First-principles data

Crystal  Symmetry  Theory  Fe–neighbour distance averaged over the 4 closest atoms [Å]  Ru–neighbour distance averaged over the 4 closest atoms [Å]
La4FeRuRh2Ge8  Cm  DFT (r2SCAN)  2.373  2.472